Calculated properties

* Fe2Rh6B (Fm-3m, No. 225): r²SCAN magnetization 0.90 T, spin polarization at the Fermi level 32 %
* MgFeVO4 (P41, No. 76): r2SCAN+U magnetization 0.47 T